DFT results

crystal, case, theory, remark, result
F_O in amorphous In-Ga-Zn-O (In:Ga:Zn = 3:1:1), "mean over 4 sites with 3 In around the defect's anion, Fermi level at the conduction band minimum, against ½F2 and ½O2", hybrid DFT (HSE06), "a learned potential made the glass; not checked against measurements; the sites that gave a value needn't be typical; some sites trap no further electrons; some of its traps are shallow in r2SCAN, and may ionise in a larger cell", formation energy of the defect in the -1 charge state 0.88 eV
"MoF2(ads) on Si-terminated MoSi2(112), tetragonal phase", -, rev-vdW-DF2, "this method missed its lab check; the surface itself rearranges; some starts fell apart, so it may be short-lived", "energy of formation from Mo(s), HF(g) and H2(g) -0.66 eV"
interstitial O2 in amorphous In-Zn-O (In:Zn = 2:1), "at a site beside a void where it rests at charge 0 as a triplet O2 molecule, with O bonded to Zn at 2.18 Å, In at 2.62 Å, and O bonded to In at 2.59 Å, Fermi level at the conduction band minimum, against O2 gas", DFT (r2SCAN), "a learned potential made the glass; not checked against measurements, and a related check on crystals missed; without dispersion; one site in one model; includes a lasting rearrangement of the glass", formation energy of the defect in the -1 charge state 0.95 eV
ring-C6 adsorbed on Ni/Si-terminated NiSi(111), ring-C6: a ring of bare carbon atoms, RPBE//rev-vdW-DF2, the same calculation in rev-vdW-DF2 missed its lab check; the surface itself rearranges, reaction energy of formation from gaseous CH4 and gaseous H2 12.11 eV
CCN on Ir(211), -, rev-vdW-DF2, this method missed its lab check, "formation energy relative to CH4(g), NH3(g) and H2(g) 3.45 eV"
SiHCH3 on W(110), -, rev-vdW-DF2, "this method missed its lab check; some starts fell apart, so it may be short-lived", "formation energy relative to CH4(g), SiH4(g) and H2(g) -1.85 eV"
O interstitial defect in a low-density amorphous InGaZnO4 network (5.53 g cm⁻³), "at a site where it rests at charge 0 as a peroxide ion, with O bonded to Zn at 1.89 Å, In at 2.10 Å, and O bonded to Ga at 1.88 Å, Zn at 2.13 Å, Fermi level at the conduction band minimum, against ½O2", DFT (r2SCAN), "a learned potential made the glass; not checked against measurements, and a related check on crystals missed; a single hole may be bound too weakly; one site in one model; includes a lasting rearrangement of the glass", formation energy of the defect in the -1 charge state 0.36 eV
TiCl adsorbed on Si-terminated TiSi(210) (axes b < c < a), -, RPBE//rev-vdW-DF2, the same calculation in rev-vdW-DF2 missed its lab check, "energy of formation from Ti(s), HCl(g) and H2(g) -1.09 eV"
Al(N(CH3)2) adsorbed on Mo(110), -, RPBE//rev-vdW-DF2, the same calculation in rev-vdW-DF2 missed its lab check, formation energy w.r.t. Al(s) + CH4(g) + NH3(g) + H2(g) 1.49 eV
O-site N in amorphous In-Ga mixed oxide ([In]:[Ga] = 3:1), "O site, pre-defect bonds 1.84/1.98 Å to Ga and 2.24/2.43 Å to In, E_F = E_C, vs. ½N2 and ½O2", hybrid DFT (HSE06), "a learned potential made the glass; not checked against measurements, and a related check on crystals missed; one site in one model", formation energy of the defect in the +1 charge state 4.66 eV; formation energy of the defect in the -1 charge state 4.11 eV
interstitial O in amorphous In-Ga-Zn-O with an In:Ga:Zn atomic ratio of 2:1:1, "site relaxing to a peroxide at q = 0, d(O–Ga) = 2.01 Å and d(O–In) = 2.18 Å on the first O, d(O–In) = 2.20, 2.21, 2.60 Å on the second, E_F = E_CBM, μ_O = ½E(O2)", hybrid DFT (HSE06), "a learned potential made the glass; not checked against measurements, and a related check on crystals missed; one site in one model", formation energy of the defect in the 0 charge state 0.96 eV; formation energy of the defect in the -2 charge state -0.27 eV
O-site N in amorphous In-Zn mixed oxide ([In]:[Zn] = 1:2), "O site, pre-defect bonds 1.95/2.03 Å to Zn and 2.12/2.51 Å to In, E_F = E_C, vs. ½N2 and ½O2", DD-PBE0, "a learned potential made the glass; not checked against measurements, and a related check on crystals missed; one site in one model", formation energy of the defect in the -1 charge state 3.96 eV
CH3N(CH)CHCH(O)N(CH3)CH3 on Co(0001), -, r²SCAN+rVV10//rev-vdW-DF2, the same calculation in rev-vdW-DF2 missed its lab check, "formation energy relative to CH4(g), NH3(g), H2O(g) and H2(g) 6.83 eV"
N_O in amorphous In-Ga-Zn-O (In:Ga:Zn = 4:1:1), "Fermi level at the conduction band edge, reference states ½N2 and ½O2, oxygen site with original nearest neighbors Zn (2.02 Å) and In (2.16, 2.16, 2.39 Å)", DD-PBE0, "a learned potential made the glass; not checked against measurements, and a related check on crystals missed; a single hole may be bound too weakly; one site in one model", formation energy of the defect in the 0 charge state 4.73 eV
RhCp adsorbed on Si-terminated MnP-type RhSi(011) (axes b < a < c), -, r²SCAN+rVV10//rev-vdW-DF2, the same calculation in rev-vdW-DF2 missed its lab check, "energy of formation from Rh(s), CH4(g) and H2(g) 4.95 eV"
SiCH3 on Co/Si-terminated CoSi2(110), -, rev-vdW-DF2, this method missed its lab check, "formation energy relative to CH4(g), SiH4(g) and H2(g) -0.70 eV"
CH2N adsorbed on Si-terminated Mo5Si3(110), -, rev-vdW-DF2, this method missed its lab check, "formation energy relative to CH4(g), NH3(g) and H2(g) 0.60 eV"
self-localized holes in the peroxide configuration (q = +2) in an amorphous In-Zn-O network with 1 In to every 3 Zn, "mean across valence-band-edge sites, ε_F at the CBM, defect-free film as reference", HISS, "a learned potential made the glass; not checked against measurements, and a related check on crystals missed", formation energy of the defect in the +2 charge state 3.43 eV
interstitial O2 in amorphous In-Ga-O (In:Ga = 2:1), "at a site next to a void, relaxing in charge state 0 to triplet O2 with one O–In bond of 2.62 Å and the other O not bonded to any metal, Fermi level at the CBM, relative to O2 gas", HISS, "a learned potential made the glass; not checked against measurements, and a related check on crystals missed; without dispersion; one site in one model", formation energy of the defect in the 0 charge state 1.18 eV; formation energy of the defect in the -1 charge state 0.15 eV; formation energy of the defect in the -2 charge state -0.47 eV
BHN(C(CH3)(NCH3))(CH3) adsorbate on the Ni(111) slab, -, RPBE//rev-vdW-DF2, the same calculation in rev-vdW-DF2 missed its lab check, "formation energy relative to BH3(g), NH3(g), CH4(g) and H2(g) 3.52 eV"
Hf-site Ti near the a-HfO2/a-SiO2 interface, "0.4 Å into the amorphous HfO2 from interface 2, at a site bonded to 7 O, Fermi level at the VBM of amorphous HfO2, against hcp Ti and hcp Hf", DFT (r2SCAN), one site in one model; includes a wider rearrangement of the stack; not converged with the cell's size; not checked against measurements, "formation energy, charge state -3 12.04 eV; formation energy, charge state -4 16.48 eV"
one added water molecule (whole or as two hydroxyls) in amorphous In-Ga-Zn oxide (In:Ga:Zn = 2:1:3), "at a site beside a void where it rests at charge 0 as two hydroxyls, with O bonded to Ga at 2.02 Å, In at 2.12 Å, and O bonded to Ga at 1.89 Å, Zn at 2.06 Å, In at 2.43 Å, Fermi level at the conduction band minimum, against water vapour", HISS, "a learned potential made the glass; not checked against measurements, and a related check on crystals missed; without dispersion; one site in one model", formation energy of the defect in the 0 charge state -1.16 eV
H interstitial near the amorphous Al2O3/amorphous InGa3Zn2O8 interface, "1.9 Å from interface 1 in a-Al2O3, bonded to 1 O for q = +1 and to 1 Ga for q = -1, E_F at the VBM of a-InGa3Zn2O8, relative to H2 molecules", HISS, "one site in one model; the H stays a proton, with its electrons on the stack's own atoms; not checked against measurements", "formation energy, charge state 0 0.90 eV"
a C vacancy near the interface of SiO2 on 4H-SiC(11-20), "6.8 Å into the 4H-SiC from interface 2, at a site bonded to 4 Si, Fermi level at the VBM of 4H-SiC, against graphite", hybrid DFT (HSE06), one site in one model; not checked against measurements, "formation energy, charge state +2 1.59 eV; formation energy, charge state +1 3.15 eV; formation energy, charge state 0 4.77 eV; formation energy, charge state -1 7.58 eV; formation energy, charge state -2 10.30 eV"